DFT results

According to DFT-r2SCAN, Fr2KYBr6 in Fm-3m has an enthalpy of formation of -2.2 eV per atom.

At the vdW-DF3-opt1 level, K2PdClBr3 in Amm2, orthorhombic shows an enthalpy of formation of -1.4 eV per atom.